Task: estimate the GGA-PBE result for the (100) surface of NbCr<sub>3</sub>C<sub>4</sub> (space group C2/m, no. 12) (t<sub>film</sub> = 9.6 Å).
Answer: magnetization M 0.5 μB per atom

Q: What does DFT-LDA give for a neutral S-on-W antisite in a sheet of WS2 (36-atom cell)?
A: The ionisation energy is 5.6 eV.

Task: estimate the MS2 result for the (010) surface of GaAl<sub>2</sub>As<sub>2</sub>P (space group Cm, no. 8) (t<sub>film</sub> = 10.0 Å) (remark: doubtful: it includes the strain energy of another functional's geometry).
Answer: surface formation energy 0.9 J/m^2

Task: estimate the GGA-PBEsol result for the (010) surface of ordered Zr<sub>0.5</sub>Ti<sub>0.5</sub>Ge (space group Amm2, no. 38) (t<sub>film</sub> = 7.7 Å).
Answer: D(E) averaged from about 0.2 eV below to about 0.2 eV above E<sub>F</sub> 0.792 states/eV per atom